DFT results

GW (G₀W₀@HSE06) predicts that CsNa₂TaSe₃O (No. 8) (at 1 GPa) has a calculated band gap of 4.69 eV.

r2SCAN gives RbY₂TlSe₄ (No. 187) (biaxially strained by +2% in the (11-20) plane, cell otherwise fixed) a hole mass (harmonic mean over directions) of 0.719 m_e, an energy relative to the unstrained cell of 6.753 meV/atom and a mean in-plane stress, positive in tension of 1.775 GPa.

HSE06 gives TiPt₂S₆ (No. 162) a calculated band gap of 1.66 eV.

AM05+SOC gives V2IrNi2Si4 (P3m1) (+2% uniaxial strain along [0001]) a magnetic moment of 0.16 μB/atom.

mBEEF predicts that HfSn₂PtSe₈ (No. 156) has a hole mass (harmonic mean over directions) of 1.481 m_e.

HSE06 gives SnGeSc₄Se₈ (No. 160) a calculated smallest direct gap of 1.599 eV and a hole mass (harmonic mean over directions) of 0.722 m_e.

r2SCAN predicts that PbAg₂S₂ (No. 141) has a calculated band gap of 1.45 eV.

r2SCAN predicts that AlB2-type CrB₂ has a longitudinal speed of sound in a polycrystal of 9.933 km/s, a transverse speed of sound in a polycrystal of 6.160 km/s and an elastic Debye temperature of 1016 K. Experiment gives it a Debye temperature of 690 K (calorimetric, corrected for antiferromagnetic magnon contribution, low-temperature heat capacity).

LDA predicts that NiCu2 (Cmcm) has a formation energy of 0.03 eV/atom.

TASK predicts that Na₄Y₂ScInS₈ (No. 12) has a median energy of the optical transitions of 7.481 eV.

HSE06 gives HgPbZn₈Se₆Te₄ (No. 5) a mean distance from the Pb site to its 4 nearest neighbours of 2.973 Å.

HSE06 gives Zr₃TaV₈ (No. 160) a formation energy of 0.05 eV/atom.

r2SCAN gives BeZn2Te2Se (Cm) a formation energy of -0.58 eV/atom.

PET-OMat-S (machine-learned potential) gives Hf3NbN4 (C2/c) a volume of 11.5 Å³/atom.

HSE06 predicts that Ca₂HfS₄ (No. 55) (using the Sr₂HfS₄ cell parameters) has a calculated smallest direct gap of 2.612 eV.

r2SCAN gives Cu₄AgAl₅ (No. 123) (+1.2% axial strain in the [110] direction) a density of 6.032 g/cm³ and a mean distance to the nearest neighbour of 2.593 Å.

PBEsol gives ZrNb₂Si₂C₅ (No. 156) (P3m1 ordered phase, 40% dissimilar pairs) a density of states within about 0.4 eV of the Fermi level of 0.311 states/eV per atom and an energy relative to the P3m1 order with 20% unlike pairs of 52.61 meV/atom.

PBEsol predicts that Mg₆SnSiNF (No. 216) has a longitudinal speed of sound in a polycrystal of 6.039 km/s, a transverse speed of sound in a polycrystal of 3.477 km/s and an elastic Debye temperature of 452.0 K.

HSE06+D3 predicts that C₆H₁₂Se₂ (No. 2) (at 0.5 GPa) has a longest distance from C to its first shell of neighbours of 1.489 Å and a change in volume of -5.104 %.

HSE06 predicts that Pd8Ge (I4/mmm) has a volume of 14.8 Å³/atom.

PBEsol predicts that Hg₃Zn₃Se₅Te (No. 156) has a volume of 26.6 Å³/atom.

PBE+U gives EuCu₉Sn₄ (No. 140) a formation energy of -0.14 eV/atom.

PET-OMat-S (machine-learned potential) predicts that Cu₃SbTe₄ (No. 121) has a bulk modulus of 50 GPa.

MACE-MPA-0 (machine-learned potential) gives ordered Cd₀.₂₅Mg₀.₇₅S (No. 25) a formation energy of -1.23 eV/atom.